Computed values

## hydroxylated α-cristobalite SiO2(101) with 4.9 single silanols per nm², reaction O-Hf(MeCp)2(OMe)* + O3 → O-Hf(MeCp)(OMe)(MeCpO3)* (oxidant's insertion; following O-H* + Hf(MeCp)2Me(OMe) → O-Hf(MeCp)2(OMe)* + CH4; the grafted Hf is bonded to one O of the surface), periodic surface cell, 1.63 nm²
rev-vdW-DF2//r2SCAN+rVV10 results
remark: not checked against measurements; one determinant describes ozone poorly
reverse activation energy, taken as the largest rise from a minimum to a saddle point: 0.30 eV

## Cl-terminated Si(100)-(2×1) (one Cl per dimer atom), etch step (*Si)2(*SiCl)SiCl + ClF(g) → (*Si)2SiClF + *SiCl2 (ClF breaking the Si-Si dimer bond), supercell cross-section 1.18 nm²
RPBE//r2SCAN+rVV10 results
remark: r2SCAN+rVV10 missed its lab check on barriers; a lower path may exist; for an etchant aimed at that atom, though a free one may go elsewhere; the molecule's second half may instead land elsewhere or escape
reverse barrier height: 3.41 eV

## clean (10-10) surface of AlN, reaction WF6 → WF5* + F* (dissociative adsorption), periodic surface cell, 0.93 nm²
HSE06-D3(BJ)//r2SCAN+rVV10 results
remark: r2SCAN+rVV10 missed its lab check on barriers; a lower path may exist; other bonds change too
activation energy of the reverse reaction: 3.06 eV

## near-interface Si dangling bond (back bonds: 2 Si, 1 O) in HfSiO4 on Si(001), 0.7 Å into the Si from interface 1, the upper (001) face of Si against HfSiO4, total charge 0, reaction: Si-H → H in one of that atom's back bonds
RPBE results
remark: one path at one site in one model; the end is hardly a minimum; the same calculation in HSE06 missed its lab check
reverse reaction barrier: 0.00 eV
energy change of the reaction (products minus reactants): 1.85 eV